## SrTe(100)/WSe$_2$(0001) junction
r2SCAN+rVV10 results
work of separation: 0.310 J/m²
shortest distance across: 3.61 Å
interface dipole: -0.0824 eV

## MgO(100)/KZnF$_3$(100)
r2SCAN+rVV10 with HSE06 band edges results
valence offset (film less substrate): 1.80 eV
conduction offset (film less substrate): 2.11 eV

## BaCu$_2$O$_2$(001)/ZnSe(100) junction
r2SCAN+rVV10 results
work of separation: 1.28 J/m²
shortest distance across: 1.91 Å
interface dipole: -2.04 eV

## Cu(001) on BaF2(111) (fluorite structure)
r2SCAN+rVV10 results
spacing: 2.25 Å

## β-Al0.25In0.25Ga1.5O3/β-Al0.25Ga1.75O3 on β-In0.25Ga1.75O3(010)
a dielectric-dependent hybrid + spin-orbit coupling results
remark: this method failed a lab check: barrier for holes
hole barrier from the first layer into the second: -0.0534 eV

## ZnPtF$_6$(01$\bar{1}$2)/Si(110)
r2SCAN+rVV10 with HSE06 band edges results
valence offset (film less substrate): -2.79 eV
conduction offset (film less substrate): 0.359 eV

## XeF$_4$(10$\bar{2}$)/InP(110) junction
r2SCAN+rVV10 results
work of separation: 2.52 J/m²
shortest distance across: 1.60 Å
interface dipole: 3.73 eV

## HfGeO$_4$(001)/Zr$_3$GeO$_8$(001) junction
r2SCAN+rVV10 results
work of separation: 3.20 J/m²
shortest distance across: 2.15 Å
interface dipole: -0.159 eV

## I4/mmm La2BiO2(103) on Fm-3m TiC(100)
r2SCAN+rVV10 results
work of separation: 1.21 J/m²
shortest distance across: 2.05 Å
contact potential: -1.04 eV

## KZnF$_3$(110)/CuInSe$_2$(110) junction
r2SCAN+rVV10 results
work of separation: 0.822 J/m²
shortest distance across: 2.20 Å
interface dipole: -0.297 eV

## cubic strontium cobaltate
DFT (r2SCAN) results
density: 5.88 g/cm³
energy above competing phases: 95 meV/atom
cohesive energy: 4.95 eV/atom
states at Fermi level: 0.52 per eV per atom
experiment: density 5.605 g/cm³ (perovskite, from unit-cell volume)

## Al(111)/Pt$_3$Ge(101) junction
r2SCAN+rVV10 results
work of separation: 3.68 J/m²
shortest distance across: 2.47 Å
contact potential: -1.38 eV